| crystal | system | method | remark | result |
|---|---|---|---|---|
| amorphous InGaZnO4 bearing 6.9 OH groups per square nanometer | Cl atom (bonded to Ga of the surface; accepting an H bond from O) of reacted TaCl5 (split into Cl4Ta (on In and O) and Cl (on Ga)), coverage 0.86 per nm² | r2SCAN on r2SCAN+rVV10 geometries | one small patch, and a learned potential made the glass; the surface is metastable, as it has a lower form; other products may be lower | Bader charge on Cl in the ground state -0.68 e; Bader atomic charge q(Cl) in the core-hole final state, hole charge counted 0.04 e; Bader electrons gained by the adsorbate upon core-hole creation (overestimates the charge transfer) 0.20 |
| Ru(0001), with a quarter layer of O in hcp hollows (2×2) | Cl atom (bonded to H, and to Ru of the surface; donating an H bond to O) of intact adsorbed HCl, coverage 0.99 per nm² | r2SCAN on r2SCAN+rVV10 geometries | at best metastable, as a reacted form is lower | Bader charge on Cl in the ground state -0.35 e; Bader atomic charge q(Cl) in the core-hole final state, hole charge counted 0.10 e; Bader electrons gained by the adsorbate upon core-hole creation (overestimates the charge transfer) 0.43 |
| bare Ir(111) | Cl atom (in Cl3OW; bonded to W, and to Ir of the surface; Cl-W 2.37 Å, Cl-surface Ir 2.45 Å) of reacted WOCl4 (split into Cl3OW (on Ir) and Cl (on Ir)), coverage 0.98 per nm² | r2SCAN on r2SCAN+rVV10 geometries | other products may be lower | Bader charge on Cl in the ground state -0.44 e; Bader atomic charge q(Cl) in the core-hole final state, hole charge counted 0.00 e; Bader electrons gained by the adsorbate upon core-hole creation (overestimates the charge transfer) 0.72 |
| adsorbate-free Cu (111) facet | Cl atom (in ClSi; bonded to Si) of reacted SiCl2 (split into ClSi (on Cu) and Cl (on Cu)), coverage 1.14 per nm² | r2SCAN on r2SCAN+rVV10 geometries | other products may be lower | Bader charge on Cl in the ground state -0.73 e; Bader atomic charge q(Cl) in the core-hole final state, hole charge counted -0.10 e; Bader electrons gained by the adsorbate upon core-hole creation (overestimates the charge transfer) 0.92 |
| adsorbate-free Rh (111) facet | Cl atom (bonded to Nb, and to 2 Rh of the surface; one of 2 alike) of intact adsorbed NbCl5, coverage 1.01 per nm² | r2SCAN on r2SCAN+rVV10 geometries | at best metastable, as a reacted form is lower | Bader charge on Cl in the ground state -0.48 e; Bader atomic charge q(Cl) in the core-hole final state, hole charge counted -0.03 e; Bader electrons gained by the adsorbate upon core-hole creation (overestimates the charge transfer) 0.69 |
| bare Pnma-NiSi(010) (shortest cell edge along b) | Cl atom (in Cl2Sn; bonded to Sn, and to Ni of the surface) of reacted SnCl4 (split into Cl2Sn (on Ni and Si) and 2 × Cl (on Si)), coverage 0.89 per nm² | r2SCAN on r2SCAN+rVV10 geometries | the thin slab distorts; the surface is metastable, as it has a lower form; other products may be lower | Bader charge on Cl in the ground state -0.60 e; Bader atomic charge q(Cl) in the core-hole final state, hole charge counted -0.01 e; Bader electrons gained by the adsorbate upon core-hole creation (overestimates the charge transfer) 0.57 |
| bare monoclinic HfO2(001) | Cl atom (in Cl3Ti; bonded to Ti, and to 2 Hf of the surface) of reacted TiCl4 (split into Cl3Ti (on Hf and O) and Cl (on Hf)), coverage 0.95 per nm² | r2SCAN on r2SCAN+rVV10 geometries | the surface is metastable, as it has a lower form; other products may be lower | Bader charge on Cl in the ground state -0.70 e; Bader atomic charge q(Cl) in the core-hole final state, hole charge counted 0.01 e; Bader electrons gained by the adsorbate upon core-hole creation (overestimates the charge transfer) 0.21 |
| added chlorine atom in amorphous Ti35Si22N43 | in one cell, at the highest saddle of the easiest endless path, with nearby atoms Si 2.52, Ti 2.54, N 2.60, Si 2.61, Ti 2.61, Ti 2.62, N 2.64, N 2.81, N 2.87, Ti 3.02 Å away | r2SCAN | a learned potential made the glass | net Bader charge of the chlorine atom -0.76 e; approximate partial molar volume of chlorine (per atom) 8.2 Å^3; change in the cell's magnetic moment on adding Cl 0.03 μB; max. displacement u_max of the host atoms (reached by N) 0.86 Å |